MnPt2Al [P4/mmm, tetragonal] by HSE06 (remark: not the ground state) → net magnetic moment 1.15 μB per atom
VO2 [Cmcm, orthorhombic] by r2SCAN-L → net magnetic moment 0.33 μB per atom